Neutral oxygen in an interstitial position in hexagonal SrMg₂ in P6₃/mmc (36 atoms/cell) was studied in AM05, where its DOS near E_F (about ±0.4 eV) equals 0.666 states/eV per atom.
Within PBEsol, monoclinic ordered HfSnS₁.₅Se₂.₅ in Pm is found to have a calculated highest occupied to lowest unoccupied eigenvalue gap of 0.000 eV.
Within PBEsol, gold incorporated on the cobalt sublattice in tetragonal IrCoAl₂ in P4/mmm (12.5% Au substitution) is found to have a DOS near E_F (about ±0.4 eV) of 0.376 states/eV per atom, a degree of spin polarisation around E_F of 4.01 %, a total spin magnetic moment of the cell of 1.206 Bohr magnetons and a maximum local spin moment of 0.288 Bohr magnetons.
The (100) surface of tetragonal BaNi2As2 in I4/mmm (8.2 Å film) was studied in PBE, where its surface formation energy equals 0.8 J m-2.
trigonal GaBN₂ in P3m1 was studied in r²SCAN+rVV10, where its calculated minimum vertical band gap equals 3.760 eV.
The (10-11) surface of SnGe2 in P-3m1 (3.4 Å film, hydrogen-capped) was studied in PBEsol, where its film thickness t between the outermost non-hydrogen atom centers equals 0.843 angstrom and its minimum interatomic distance excluding H atoms equals 2.438 angstrom.
rhombohedral BiI3 in R-3 was studied in revTPSS, where its effective mass of electrons equals 0.56 m_0.
TiTaRu2 in P4/mmm was studied in PET-OMat-S (machine-learned potential), where its atomic volume equals 15 A^3/atom.
A freestanding sheet of trigonal ordered Hf₀.₂₅Zr₀.₇₅Se₂ in P-3m1 (thickness of 3 layers) was studied in PBE+D3(BJ), where its ionization energy equals 5.5 eV.
Within LDA, monoclinic Zr₂WTiSe₈ in C2/m (remark: doubtful: it includes the strain energy of another functional's geometry) is found to have a formation energy of -1.0 eV per atom.
The (010) surface of Ga3Al2As5 in Cm (8.1 Å film) was studied in PBE+D3, where its ionization energy equals 5.0 eV.
Within PBEsol, the (010) surface of HfZrO4 in P21/m (5.4 Å film) is found to have an ionization energy of 5.8 eV.
A freestanding sheet of orthorhombic TiOBr in Pmmn (thickness of 2 layers) was studied in PBE+D3(BJ), where its vacuum work function equals 4.8 eV.
trigonal ReMoWO₉ in P3m1 was studied in TPSS (remark: doubtful: it includes the strain energy of another functional's geometry), where its mixing energy relative to ReW₂O₉ and ReMo₂O₉ in the P-3m1 structure equals -0.174 meV per atom.
rhombohedral Ga₂NP in R3m was studied in PBE+D3(BJ) (remark: doubtful: it includes the strain energy of another functional's geometry), where its formation energy equals -0.2 eV per atom.
Ni3Cu2Al5 in P4/mmm was studied in WC, where its DOS near E_F (about ±0.2 eV) equals 0.271 states/eV per atom.
A neutral sulfur antisite on the tungsten site in a sheet of WS₂ (36 atoms/cell) was studied in HSEsol, where its ionization energy equals 5.6 eV.
A neutral Ga vacancy in theta-CuGa2 in P4/mmm (24-atom cell) was studied in LDA, where its DOS near E_F (about ±0.4 eV) equals 0.300 states/eV per atom.
monoclinic VSeO₄ in P2₁/c was studied in PBEsol, where its maximum local spin moment equals 0.646 Bohr magnetons.
Within TPSS, HfSiO4 in Fmmm (remark: doubtful) is found to have a hole effective mass m_h* harmonically averaged over directions of 1.778 m_0.
a tetragonal SnP(110) slab (13.5 Å thick) was studied in WC (remark: doubtful), where its DOS near E_F (about ±0.2 eV) equals 0.417 states/eV per atom.
A neutral ruthenium antisite on the manganese site (next to 4 Mn and 4 Si) in inverse Heusler Mn₂RuSi (relative to the pure elements, supercell of 32 atoms) was studied in PET-OMat-S (machine-learned potential), where its ΔE_f equals -0.3 eV.
NaAlGe in P4/nmm was studied in r²SCAN, where its DOS near E_F (about ±0.4 eV) equals 0.108 states/eV per atom.
a CuPt-ordered In₀.₅Ga₀.₅As(11-20) slab in R3m (6.3 Å thick) was studied in PBE, where its CBM depth below vacuum equals 4.5 eV.
Within AM05, molybdenum incorporated on the niobium sublattice in monoclinic TaNbO₅ in Pm (1 of 4 replaced) (remark: doubtful: the moment doesn't fit the electron count, so bands are partly filled on this k-mesh) is found to have a total spin magnetic moment of the cell of 0.770 Bohr magnetons and a maximum local spin moment of 0.539 Bohr magnetons.
A freestanding sheet of coccinite (HgI₂) (thickness of 5 layers) was studied in r²SCAN+D3(BJ), where its cleavage energy equals 0.2 J m-2.
A freestanding sheet of monoclinic CaH₄CdO₄ in P2/m (thickness of 2 layers) was studied in revPBE+D3(BJ), where its ionization energy equals 4.5 eV.
Ti4Co7Ge6 in Im-3m was studied in PW91 (remark: doubtful: the average over energy may be far from the value at the Fermi level itself, and can even change the other way), where its DOS near E_F (about ±0.4 eV) equals 0.587 states/eV per atom.
a chalcopyrite AgGaSe₂(110) slab (8.6 Å thick) was studied in HSE06@PBE, where its CBM depth below vacuum equals 4.2 eV.
a hexagonal CdS(11-20) slab (4.1 Å thick) was studied in PBEsol, where its surface formation energy equals 0.3 J m-2.
Within r²SCAN+rVV10, a neutral missing molybdenum atom in cubic TaWMo₂ in Fm-3m (relative to the pure elements, supercell of 32 atoms) (remark: doubtful: it includes the strain energy of another functional's geometry) is found to have a ΔE_f of 3.8 eV.
Within PBE, orthorhombic Hf₂Zr₂Ni₇Ge₆ in Fmmm is found to have a density of 9.213 g cm⁻³, a mean nearest-neighbour distance of 2.542 angstrom, a lattice constant a of 7.908 angstrom, a b-axis length of 11.13 angstrom, a cell length c of 11.35 angstrom and an average distance d_avg from Hf to the 12 nearest atoms of 2.817 angstrom.